| Formula | Case | Functional | Remark | Result |
|---|---|---|---|---|
| O-deficient, Ca-doped monoclinic Hf0.5Zr0.5O2 (P21/c), 3.12% of cation sites holding Ca and 1.56% of O sites empty for charge neutrality | clamped to the polar phase's (111) plane at -1% biaxial strain, in its own lowest orientation, one quasi-random Zr16Hf15CaO63 cell | r²SCAN+rVV10 | the monoclinic phase is strongly distorted | mean Bader charge of Ca 1.58 e; mean Bader charge of Hf 2.72 e; mean Bader charge of Zr 2.69 e; mean Bader charge of O -1.36 e |
| Ca-doped polar orthorhombic ZrO2 (Pca2₁) with Ca on 3.12% of cation sites and charge-compensating vacancies on 1.56% of O sites | clamped to the polar phase's (111) plane at 0% biaxial strain, in its own lowest orientation, one quasi-random Zr31CaO63 cell | r²SCAN+rVV10 | - | mean Bader charge of Ca 1.58 e; mean Bader charge of Zr 2.69 e; mean Bader charge of O -1.35 e |
| non-polar orthorhombic HfO2 (space group Pbcn) doped with 3.12 cat.% Ca and charge-balanced by oxygen vacancies on 1.56% of oxygen sites | clamped to the polar phase's (111) plane at +3% biaxial strain, in its own lowest orientation, one quasi-random Hf31CaO63 cell | r²SCAN+rVV10 | - | mean Bader charge of Ca 1.59 e; mean Bader charge of Hf 2.73 e; mean Bader charge of O -1.37 e |
| Ca-doped, O-deficient tetragonal ZrO2 (P42/nmc) with Ca on 6.25% of cation sites and compensating vacancies on 3.12% of O sites | clamped to the polar phase's (111) plane at +2% biaxial strain, in its own lowest orientation, one quasi-random Zr30Ca2O62 cell | r²SCAN+rVV10 | the tetragonal cell is distorted, and is tetragonal only on average | mean Bader charge of Ca 1.60 e; mean Bader charge of Zr 2.69 e; mean Bader charge of O -1.35 e |
| Ca-doped polar orthorhombic Hf0.5Zr0.5O2 (Pca2₁) with Ca on 6.25% of cation sites and charge-compensating vacancies on 3.12% of O sites | (001) film at -2% biaxial strain, one quasi-random Hf15Zr15Ca2O62 cell | r²SCAN+rVV10 | - | mean Bader charge of Ca 1.58 e; mean Bader charge of Hf 2.72 e; mean Bader charge of Zr 2.68 e; mean Bader charge of O -1.36 e |